DFT results

BEEF-vdW predicts that Ca2Pt2Ga (C2/m) has a density of states within about 0.4 eV of the Fermi level of 0.445 states/eV per atom.